With r²SCAN, we obtain for the (111) surface of Ca2ZrS4 in Pbam (ending in 2 S over Ca) a mean in-plane tensile surface stress of 0.2 N/m.

Calculations on the (1 0 1) facet of V3(P2S6)2 in C2 (terminated by 2 P over 2 S) with r2SCAN+rVV10 yield a mean in-plane tensile surface stress of 0.6 N/m.

With r2SCAN+rVV10, we obtain for the (10-12) surface of SrMg2As2 in P-3m1 (ending in half a plane of Sr over Mg) a mean in-plane tensile surface stress of 0.2 N/m.

Calculations on the (1 1 0) facet of Heusler Ru2MnGe (terminated by Ru2MnGe over Ru2MnGe) with r²SCAN yield a mean in-plane tensile surface stress of 3.1 N/m.

Calculations on the (10-17) facet of SbSiSe3 in R-3 (terminated by Se over Se (out of SiSe), Si (out of SiSe), SbSe and Se) with r2SCAN+rVV10 yield a mean in-plane tensile surface stress of 0.3 N/m.

With r²SCAN, we obtain for the (0 1 0) facet of Sc2SeS2 in Immm (terminated by Sc2SeS2 over Sc2SeS2) a mean in-plane tensile surface stress of 0.8 N/m.

Calculations on the (2 0 -1) facet of AgCu3F6 in C2/m (terminated by 2 F over F, pattern: 1 of 2 that end so) with r²SCAN yield a mean in-plane tensile surface stress of 1.1 N/m.

Calculations on the (1 0 0) facet of polonium in Pm-3m (terminated by Po over Po) with r2SCAN+rVV10 yield a mean in-plane tensile surface stress of 0.4 N/m.

Calculations on the (110) surface of La2InBi5 in Cmmm (ending in half a plane of Bi over La) with r2SCAN+rVV10 yield a mean in-plane tensile surface stress of 1.0 N/m.

Calculations on the (1 1 0) facet of RhIn2 in P4/mmm (terminated by half a layer of In over Rh) with r²SCAN yield a mean in-plane tensile surface stress of -0.2 N/m.

With r²SCAN, we obtain for the (1 0 0) facet of TiVN2 in P4/mmm (terminated by half a layer of VN over TiN) a mean in-plane tensile surface stress of 0.4 N/m.

With r²SCAN, we obtain for the (10-11) surface of TmFe4B in P6/mmm (ending in half a plane of Tm over Fe) a mean in-plane tensile surface stress of 0.7 N/m.